DFT results

[EAM (force field)] orthorhombic TiMo in Cmmm, #65, (100) slab, d_slab = 6.4 Å: surface energy = 2.02 J m⁻²
[GGA-PBE] Ga3Al2PSb4 in Imm2, (100) surface, 4.2 Å film (remark: doubtful: it includes the strain energy of another functional's geometry): surface energy = 0.42 J m⁻²
[GGA-PBE] high-temperature clinoenstatite (magnesium metasilicate) in C2/c, #15, (001) slab, d_slab = 5.0 Å: surface energy = 1.03 J m⁻²
[MACE-MPA-0 (machine-learned potential)] monoclinic NbWSi₄ in C2/m, #12, (100) slab, d_slab = 4.0 Å: surface energy = 1.92 J m⁻²